Computed values

At the GGA-PBEsol level, tin incorporated on the indium sublattice in InBSb2 (#115) (1/8 substitution) shows a substitution energy of 0.5 eV.
At the LDA level, gallium incorporated on the tin sublattice in NbSnS4 (#164) (1/4 substitution) (remark: doubtful: it includes the strain energy of another functional's geometry) shows a substitution energy of -0.2 eV.
At the PET-OMat-S (machine-learned potential) level, cadmium incorporated on the gallium sublattice in ScGaAl2N4 (#6) (1/4 substitution) shows a substitution energy of 3.2 eV.
At the GGA-PBEsol level, carbon incorporated on the nitrogen sublattice (next to 4 In and 2 Sc) in Sc2InN3 (#139) (1/15 substitution) (remark: doubtful: it includes the strain energy of another functional's geometry) shows a substitution energy of 3.5 eV.
According to r2SCAN+rVV10, iron incorporated on the osmium sublattice in A15 Mo3Os (#223) (1/8 substitution) (remark: doubtful: it includes the strain energy of another functional's geometry) has a substitution energy of 0.4 eV.
At the GGA-PBEsol level, tin incorporated on the titanium sublattice in Ti2ZrN3 (#139) (1/10 substitution) shows a substitution energy of 6.1 eV.
According to r2SCAN+D3(BJ)-ATM, lanthanum incorporated on the calcium sublattice in CaFCl (#194) (1/8 substitution) has a substitution energy of 1.7 eV.
At the GGA-PBE level, bismuth incorporated on the antimony sublattice in Li2PtSb (#216) (1/8 substitution) shows a substitution energy of 0.6 eV.